DFT results

amorphous In-Zn-O with In:Zn = 1:3, Zn atom (bonded to 4 O; 3.15 Å from the defect) at an O vacancy holding two H (charge 0; as two H on metals; the missing O was bonded to 2 In and 2 Zn; nearest metals Zn at 1.9 Å, Zn at 2.3 Å, In at 2.4 Å, In at 2.6 Å and Zn at 2.7 Å) by r2SCAN (remark: such values missed their lab check; a learned potential made the glass; includes a lasting rearrangement of the glass) -> quadrupole coupling C_Q of ⁶⁷Zn 20.4 MHz, field-gradient asymmetry η 0.30
a-InGaZnO4 (low density, 4.75 g/cc), Zn atom (bonded to 4 O at 1.91 to 2.02 Å), defect-free, quenched sample 2 by r2SCAN with semicore states (remark: such values missed their lab check; a learned potential made the glass) -> quadrupole coupling C_Q of ⁶⁷Zn -22.1 MHz